Computed values

Formula  Space group  System  Method  Remark  Result
dipalladium silicide  P-62m  Au_{Si} center, the lowest of the inequivalent sites, rich limits set by the pure elements or spontaneous vacancies, ignoring other compounds  r2SCAN  not checked against measurements  Au impurity formation energy in the Pd-rich limit, referenced to bulk Au -0.28 eV; Au impurity formation energy in the Si-rich limit, referenced to bulk Au 1.80 eV
cubic Y2O3  Ia-3  interstitial H next to interstitial O, charge 0, spin 1/2, about C1 symmetry, nucleus: Y with 7 O at 2.25 to 2.38 Å, 2.26 Å from the atom with the most spin  PBEsol on HSE06 geometries  this charge is never the stable one; the isotropic part lacks core polarization  A_iso(⁸⁹Y) 5.22 MHz; anisotropic ⁸⁹Y hyperfine parameter b (A∥ = a + 2b) -0.59 MHz
baddeleyite-type hafnium(IV) oxide  -  (S_{O} + Sr_{Hf}) complex, charge +2, at a 3-fold site of O, C1 symmetry  PBEsol at r2SCAN's lattice  -  ⟨d(S–O)⟩ over 2 O neighbors of the defect S 1.679 Å
fluorinated anatase TiO2(101), with 5.2 terminal F and 5.2 bridging F per nm², after adsorbing 5.2 HF per nm²  -  removal of one surface atom as TiF4(g), 1.16 nm² cell  HSE06//r2SCAN+rVV10  not checked against measurements; a rebuilt layer, which a real surface needn't reach; an upper bound  ΔE_removal at the most favorable site found, with any ligands drawn from the surface 3.07 eV
θ-Al2O3  C2/m  S migration by the interstitial mechanism, path: the lowest for long-range travel along one line, charge 0  r2SCAN  not checked against measurements  activation energy for migration under hydrostatic strain, volume change -1.5% 0.144 eV; activation energy for migration under hydrostatic strain, volume change +1.5% 0.055 eV; migration energy at +2% biaxial strain in the (001) plane 0.204 eV; migration energy at -1% strain under uniaxial stress along [100] 0.079 eV; migration energy at +1% strain under uniaxial stress along [100] 0.120 eV
otherwise H-covered Si(110)  -  band of the Si-H stretch of SiH bonded to three Si (the higher in wavenumber of 2 such; one mode per cell) at the reacting site after the step H2O(g) → OH* + H* (at two bonded surface atoms (bare Si and bare Si)), 1.3 nm² cell  rev-vdW-DF2  the product may have lower forms  ω_harm 2069 cm^-1
amorphous oxide of Ga and Zn in the atomic ratio 1:2  -  Ga atom (neighbours O at 1.81, 1.88 and 1.90 Å; nearest metal Zn at 2.55 Å; 2.13 Å from the defect) with the most spin in its sphere at an O vacancy holding one H (charge 0; as H on metal; the missing O was bonded to 2 Ga and 1 Zn; nearest metals Zn at 1.6 Å, Ga at 1.9 Å, Ga at 2.1 Å, Zn at 3.1 Å and Zn at 3.5 Å)  r2SCAN  a learned potential made the glass; this form is never the stable one in HSE06  local s spin magnetization inside the PAW sphere 0.105 electrons; spin-up minus spin-down p occupancy of the atom's PAW sphere 0.122 electrons; d contribution to the atomic spin moment inside the PAW sphere 0.013 electrons
baddeleyite (zirconium(IV) oxide)  -  (Cl_{O} + Ge_{Zr}) complex, charge 0, spin 1/2, on the O site with 3 Zr at a mean 2.09 Å, about C1 symmetry, nucleus: Zr with 6 O at 2.05 to 2.24 Å and 1 Cl at 2.44 Å, 4.57 Å from the atom with the most spin  HSE06  this charge is never the stable one; the isotropic part is numerically unsure by about 3 MHz; the isotropic part lacks core polarization  smallest-magnitude principal value of the ⁹¹Zr hyperfine tensor -7.64 MHz; intermediate-magnitude principal value of the ⁹¹Zr hyperfine tensor -8.03 MHz; A(⁹¹Zr) principal value (largest in magnitude) -14.1 MHz
Ge(100)-(2×1) with every dimer capped by one OH and one H, the OH groups aligned on one side of the row  -  O atom (in HO4Ru; bonded to Ru, and to 2 Ge of the surface) of reacted RuO4 (turned into HO4Ru (with H from the slab, on Ge)), coverage 0.78 per nm²  r2SCAN on r2SCAN+rVV10 geometries  other products may be lower  ground-state QTAIM charge of O -1.21 e; O Bader charge (core-hole state, incl. hole charge) -0.78 e; adsorbate's uptake of Bader electrons in response to core ionisation (overstates the charge transfer) 0.40
surface reaction CH2OH_ads → HCHO_ads + H_ads on RuAl(110), Al/Ru termination  -  -  optB88-vdW//rev-vdW-DF2  not checked against measurements  reaction energy E_rxn, non-interacting separate adsorbates -0.91 eV
Os2Al3  I4/mmm  suspended (110)-oriented film, 0.88 nm in thickness,, 4 atomic layers, 300 K, current along [1-10]  PBEsol on rescaled r2SCAN geometries  not checked against measurements  ballistic conductance per unit width for a Fermi level shift of -0.2 eV 7.09 G₀/nm; ballistic conductance per unit width for a Fermi level shift of -0.1 eV 8.66 G₀/nm; ballistic conductance per unit width for a Fermi level shift of +0.1 eV 5.95 G₀/nm; ballistic conductance per unit width for a Fermi level shift of +0.2 eV 4.95 G₀/nm
CH3CH(CH3)OH* → CH3CH(CH2)OH* + H* on Ir(111) precovered with 2.9 PF3/nm²  -  1.03 nm² cell  rev-vdW-DF2  this method missed its lab check on clean surfaces' barriers; any barrier to entering the layer is left out  transition-state energy relative to the gas-phase reactant -0.24 eV
β-Si3N4(0001), surface coverage 6.0 NH2 nm⁻² and 6.0 NH nm⁻²  -  reaction N-AlCl2* + NH3 + NH3 → N-AlCl(NH2)* + NH3·HCl (co-reactant's ligand exchange; following N-H* + AlCl3 → N-AlCl2* + HCl; the grafted Al is bonded to one N and two NH2 of the surface), 1.50 nm² cell  r2SCAN+rVV10  this method missed its lab check on barriers; other bonds change too; the saddle covers only part of the step  reaction barrier starting from an intermediate, E_act 0.51 eV; transition state energy with respect to the isolated reactants -0.41 eV; reverse barrier from an intermediate 0.69 eV
Ru(C2H5)Cp(CO)2 adsorbed on Ru(0001) precovered with 7.5 NH per nm²  -  1.59 nm² cell  rev-vdW-DF2  the layer has a lower arrangement that the search missed  adsorption-induced work function change 0.08 eV
α-cristobalite SiO2(101) slab with 4.9 single Si–OH groups per square nanometer of surface  -  reaction O-H* + O-Zr(NMe2)3* → (O)2Zr(NMe2)2* + HNMe2 (later ligand exchange; following O-H* + Zr(NMe2)4 → O-Zr(NMe2)3* + HNMe2; the grafted Zr is bonded to one O and one OH of the surface), 1.63 nm² cell  HSE06-D3(BJ)//r2SCAN+rVV10 with a ωB97M-V cluster correction  not checked against measurements; the starting surface has a lower form  ΔE_rxn (to separated products) -0.26 eV; energy change to the adsorbed products, before desorption -1.13 eV; desorption energy of the gaseous byproduct 0.88 eV
polar orthorhombic ZrO2 (space group Pca2_1) with 6.25% of the cations replaced by Al and 3.12% of the anions replaced by H  -  stress-free, one quasi-random Zr30Al2O62H2 cell  LDA  not checked against measurements  a-axis lattice parameter 5.207 Å; unit-cell edge b 4.990 Å; lattice parameter c 4.993 Å
gas-phase ligand exchange Sc(N(CH3)2)3 + Si2H6 → ScH(N(CH3)2)2 + CH3N(CH3)SiH2SiH3  -  -  transition-state theory with Eckart tunneling on ωB97M-V//ωB97X-D3(BJ)  not checked against measurements; overstated, as the saddle lies below the reactants  base-10 logarithm of the high-pressure-limit probability of reaction per collision at 100 °C -6.3; base-10 logarithm of the high-pressure-limit probability of reaction per collision at 200 °C -4.6; base-10 logarithm of the high-pressure-limit probability of reaction per collision at 300 °C -4.0; base-10 logarithm of the high-pressure-limit probability of reaction per collision at 400 °C -4.0
4H-carborundum  -  vanadium incorporated on the carbon sublattice, 4H polytype, quasi-cubic (k) C site, charge +3, V relaxed off the site, like an interstitial beside a vacancy  PBEsol (partly with r2SCAN force constants) + T-matrix  not checked against measurements; the defect's scattering is probably a little low; a charged defect's resonance can depend on the cell's size; from a small supercell, whose images affect the defect strongly  lowest resonance frequency in phonon scattering from the phase shifts, including broad resonances 4.1 THz
beta-gallium sesquioxide  -  (Al_{Ga} + Li_{Ga}) complex, charge -1, spin 1/2, on the Ga site with 4 O at a mean 1.84 Å and the Ga site with 6 O at a mean 2.00 Å, about C1 symmetry, nucleus: Ga with 4 O at 1.83 to 1.86 Å, 4.27 Å from the atom with the most spin  DD-PBE0 on HSE06 geometries  the isotropic part lacks core polarization  A_iso(⁶⁹Ga) -3.51 MHz; ⁶⁹Ga anisotropic hyperfine parameter b (A∥ = a + 2b) 0.23 MHz
bare C54-TiSi2(001)  -  Se atom (bonded to 2 H, and to Ti of the surface) of intact adsorbed H2Se, coverage 0.64 per nm²  PBEsol ΔSCF on r2SCAN+rVV10 geometries  not checked against measurements; the thin slab distorts; the surface is metastable, as it has a lower form; at best metastable, as a reacted form is lower  shift in Se 3d5/2 core ionisation energy (binding energy plus adsorbate-free surface work function) relative to selenium attached to 2 H in H2Se gas -2.17 eV
an extra S atom in amorphous Ti35Si22N43  -  mean over cells, without zero-point energy  RPBE on rescaled r2SCAN geometries  not checked against measurements; a site's energy may be too low, if the glass itself settled; a most stable site has a host atom moved to another place, and a lower one may have been missed; the glass itself settled at a site, which makes this unsure; a learned potential made the glass  solution energy E_sol at the lowest-energy site (per atom, referenced to triplet S2 gas) -1.70 eV
aluminium nitride  -  C_{Al} center, net spin 1 μB at charge 0 and 0 μB at charge -1  HSE06  -  mass-weighted displacement ΔQ between charge states 0 and -1 1.82 amu^½ Å; ΔR_max between charge states 0 and -1 0.34 Å
gaseous In(CF3)3  -  name: tris(trifluoromethyl)indium  G0W0@ωB97X-D3(BJ)//ωB97X-D3(BJ)  not checked against measurements  binding energy of the occupied level numbered 8 from the HOMO, degenerate sets counted once 20.2 eV; binding energy of the occupied level numbered 9 from the HOMO, degenerate sets counted once 23.4 eV; binding energy of the occupied level numbered 10 from the HOMO, degenerate sets counted once 26.6 eV; binding energy of the occupied level numbered 11 from the HOMO, degenerate sets counted once 38.2 eV; binding energy of the occupied level numbered 12 from the HOMO, degenerate sets counted once 40.8 eV
amorphous oxide of In and Zn in the atomic ratio 5:1  -  O atom (bonded to 2 In and 2 Zn; 3.10 Å from the defect) at an O vacancy with one H 2.8 Å away (charge -1; as H on metal; the missing O was bonded to 2 In and 1 Zn; the metals nearest to the vacant site are In at 1.8 Å, Zn at 1.9 Å, In at 2.5 Å, Zn at 2.7 Å and In at 3.6 Å)  LAK on r2SCAN geometries  such values missed their lab check; a learned potential made the glass; it may ionize in a larger cell; metals trap two of the electrons, and in HSE06 such forms are almost never as stable as charge +1  electric quadrupole coupling constant C_Q of the O-17 nucleus -3.39 MHz